Computed values

Q: What does r2SCAN give for ordered Ga0.5Al0.5 (#12)?
A: The shortest Al–neighbor distance in the first coordination shell is 2.799 Å and the maximum first-shell Al–neighbour separation r_max is 2.981 Å.

Task: estimate the PBEsol result for Al1 Co2 Cu1 O4 (#12).
Answer: shortest Al–neighbor distance in the first coordination shell 1.862 Å and maximum first-shell Al–neighbour separation r_max 1.862 Å

Q: What does PBEsol give for ordered In0.5Al0.25Ga0.25As (#6)?
A: The shortest Al–neighbor distance in the first coordination shell is 2.447 Å and the maximum first-shell Al–neighbour separation r_max is 2.474 Å.

Q: What does PBE give for Ni3Al2Sb2 (Cm)?
A: The shortest Al–neighbor distance in the first coordination shell is 2.458 Å and the maximum first-shell Al–neighbour separation r_max is 3.185 Å.

Q: What does PBE give for ScInCd2Al2O8 (Pm)?
A: The shortest Al–neighbor distance in the first coordination shell is 1.849 Å and the maximum first-shell Al–neighbour separation r_max is 1.947 Å.

Q: What does LDA give for Al1 Ga1 In3 N8 Y3 (#8)?
A: The shortest Al–neighbor distance in the first coordination shell is 2.058 Å and the maximum first-shell Al–neighbour separation r_max is 2.227 Å.

Task: estimate the PBEsol result for ordered Sc0.5In0.25Al0.25N (#10).
Answer: shortest Al–neighbor distance in the first coordination shell 2.130 Å and maximum first-shell Al–neighbour separation r_max 2.173 Å

Q: What does PBEsol give for ordered Ga0.5Al1.5O3 (#8)?
A: The shortest Al–neighbor distance in the first coordination shell is 1.763 Å and the maximum first-shell Al–neighbour separation r_max is 2.015 Å.

Task: estimate the PBEsol result for ordered In0.5Ga0.25Al0.25N (#8).
Answer: shortest Al–neighbor distance in the first coordination shell 1.863 Å and maximum first-shell Al–neighbour separation r_max 1.978 Å

Task: estimate the PBEsol result for Al1 Cu2 La1 O4 (#12).
Answer: shortest Al–neighbor distance in the first coordination shell 1.862 Å and maximum first-shell Al–neighbour separation r_max 2.059 Å

Q: What does PBE give for ordered Ga0.75Al0.25N (#8)?
A: The shortest Al–neighbor distance in the first coordination shell is 1.910 Å and the maximum first-shell Al–neighbour separation r_max is 1.919 Å.

Task: estimate the PBE result for Al3 B1 N4 (#6).
Answer: shortest Al–neighbor distance in the first coordination shell 1.843 Å and maximum first-shell Al–neighbour separation r_max 1.959 Å

Q: What does PBEsol give for InAlO3 (C2/m)?
A: The shortest Al–neighbor distance in the first coordination shell is 1.757 Å and the maximum first-shell Al–neighbour separation r_max is 1.803 Å.

Task: estimate the PBE result for ordered In0.5GaAl0.5O3 (#8).
Answer: shortest Al–neighbor distance in the first coordination shell 1.913 Å and maximum first-shell Al–neighbour separation r_max 2.092 Å

Task: estimate the PBE result for Al3 Fe1 La4 O12 (#229) (+1.2% biaxial strain in the (001) plane) (remark: doubtful).
Answer: shortest Al–neighbor distance in the first coordination shell 1.878 Å, maximum first-shell Al–neighbour separation r_max 1.934 Å and εzz (z normal to the (001) plane) -1.026 %

Q: What does r2SCAN give for YScAlN3 (Cm)?
A: The shortest Al–neighbor distance in the first coordination shell is 2.098 Å and the maximum first-shell Al–neighbour separation r_max is 2.250 Å.

Task: estimate the PBE result for ordered In0.25Ga0.5Al0.25Sb (#8).
Answer: shortest Al–neighbor distance in the first coordination shell 2.692 Å and maximum first-shell Al–neighbour separation r_max 2.727 Å

Task: estimate the PBEsol result for monoclinic GaAlO3.
Answer: shortest Al–neighbor distance in the first coordination shell 1.857 Å and maximum first-shell Al–neighbour separation r_max 2.006 Å

Task: estimate the PBEsol result for InGa2AlP4 (Cm).
Answer: shortest Al–neighbor distance in the first coordination shell 2.340 Å and maximum first-shell Al–neighbour separation r_max 2.411 Å

Task: estimate the PBE result for Al1 As4 B1 Ga2 (#6).
Answer: shortest Al–neighbor distance in the first coordination shell 2.441 Å and maximum first-shell Al–neighbour separation r_max 2.469 Å